With DFT (PBEsol), we obtain for AgBSi4N4 (P-43m) a hole mass (harmonic mean over directions) of 1.081 m_e.
Calculations on Cs$_2$Te$_3$ (No. 36) (+2% uniaxial strain along [100], other dimensions held) with SCAN yield a hole mass (harmonic mean over directions) of 1.370 m_e.